DFT results

r2SCAN meta-GGA run on FeRu7 in Fm-3m finished: V/N = 13.4 Å^3/atom
HSEsol run on Sc2Te3 in Fddd finished: calculated lowest direct bandgap = 0.336 eV
sX-LDA run on Ti3GeN2 in P63/mmc finished: calculated energy band gap = 0.00 eV
mBEEF run on KMg3CdP3 in Pmm2 (remark: doubtful) finished: directional harmonic mean hole mass ⟨1/mh*⟩⁻¹ = 0.730 m_0
MACE-MPA-0 (machine-learned potential) run on CuO2Sr in Cmmm finished: modulus of rigidity (Hill average) = 37.07 GPa, isotropic Young's modulus in the Voigt–Reuss–Hill (VRH) scheme = 96.90 GPa, Poisson's ratio νH in the Hill approximation = 0.307, polycrystalline longitudinal elastic wave velocity vl = 5.061 km/s, transverse wave speed cT in a polycrystalline solid = 2.671 km/s, Debye temperature from elastic constants = 363.4 K
GGA-PBEsol run on CaCrRh2 in P4/mmm finished: ΔEf = -0.05 eV/atom
r2SCAN meta-GGA run on As2CdRb4 in R-3m finished: second-order elastic constant C13 = 6.84 GPa, second-order elastic constant C33 = 33.69 GPa, second-order elastic constant C44 = 3.99 GPa, Poisson's ratio νH in the Hill approximation = 0.303, polycrystalline longitudinal elastic wave velocity vl = 2.624 km/s, transverse wave speed cT in a polycrystalline solid = 1.395 km/s
AM05+SOC run on Cu2GaTi in Fm-3m finished: calculated energy band gap = 0.00 eV
MACE-MPA-0+D3(BJ) (machine-learned potential) run on O2SnZn in P21/m, at 5 GPa finished: V/N = 13.7 Å^3/atom
PET-OMAD-S (machine-learned potential) run on Al2CuNiRu2 in P4mm, at 10 GPa finished: V/N = 11.9 Å^3/atom
GGA-PBEsol run on HfZrSiO6 in P3m1 finished: V/N = 9.8 Å^3/atom
r2SCAN meta-GGA run on Nb3Rh in Cmcm finished: bulk modulus B0 = 206 GPa